First-principles data

titanium trisulfide (No. 11), point defect Pt$_{Ti}$, sublattice concentration 1/8
functional: rVV10
ΔE$_{sub}$: 4.24 eV

rhombohedral Sb (R-3m), Fe substituting for Sb, 1 in 32
functional: r2SCAN+rVV10
ΔE$_{sub}$: 2.47 eV

V$_3$B$_2$ (No. 127), point defect In$_{V}$ (6-fold site), sublattice concentration 1/18
functional: GGA-PBEsol
ΔE$_{sub}$: 5.02 eV

Zr2Ti2VN5 (R-3m), Hf substituting for Zr, 1 in 8
functional: r²SCAN
remark: doubtful: the cells may differ in a second way, such as a distortion that only some of them made, so their differences needn't come from the stated change
ΔE$_{sub}$: -0.09 eV

ordered Ga$_{0.5}$Al$_{0.5}$As (No. 156), point defect Sn$_{Ga}$ (site 1 of 3), sublattice concentration 1/12
functional: GGA-PBEsol
ΔE$_{sub}$: 1.17 eV

La$_3$SnO$_2$ (No. 139), point defect N$_{O}$, sublattice concentration 1/10
functional: GGA-PBEsol
ΔE$_{sub}$: 2.75 eV

Ta$_2$PdS$_6$ (No. 12), point defect Si$_{S}$ (site 3 of 3), sublattice concentration 1/18
functional: HSE06+D3(BJ)
ΔE$_{sub}$: 2.99 eV

Cd$_2$Hg$_2$S$_3$Te (No. 6), point defect Ga$_{Hg}$ (next to 3 S and 1 Te), sublattice concentration 1/8
functional: HSE
remark: doubtful: it includes the strain energy of another functional's geometry
ΔE$_{sub}$: -0.04 eV

Zr$_5$Ge$_3$N (No. 193), point defect P$_{N}$, sublattice concentration 1/4
functional: GGA-PBEsol
ΔE$_{sub}$: 1.53 eV

3C-silicon carbide, point defect Li$_{Si}$, sublattice concentration 1/27
functional: r²SCAN
ΔE$_{sub}$: 5.40 eV

La2Fe3 (P-3m1), Mn substituting for Fe (6-fold site), 1 in 18
functional: PET-OMat-S (machine-learned potential)
remark: doubtful: it relaxed to a cell whose proportions differ from the given one's by over 8%
ΔE$_{sub}$: 0.13 eV

MgCdHg$_2$Te$_4$ (No. 160), point defect Al$_{Cd}$, sublattice concentration 1/4
functional: HSE
remark: doubtful: it includes the strain energy of another functional's geometry
ΔE$_{sub}$: 0.95 eV

Mg$_5$Ag$_4$Cu (No. 123), point defect Zn$_{Ag}$ (8-fold site), sublattice concentration 1/16
functional: BEEF-vdW
remark: doubtful: it includes the strain energy of another functional's geometry
ΔE$_{sub}$: 0.26 eV

Cu2CoSnSe4 (I-42m), Ge substituting for Sn, 1 in 4
functional: DFT-LDA
ΔE$_{sub}$: 0.24 eV

MgHf2C (R3m), Si substituting for C, 1 in 7
functional: HSE
ΔE$_{sub}$: 2.52 eV

chalcopyrite copper aluminum diselenide (No. 122), point defect In$_{Al}$, sublattice concentration 1/8
functional: r2SCAN+D3(BJ)+SOC
ΔE$_{sub}$: 0.89 eV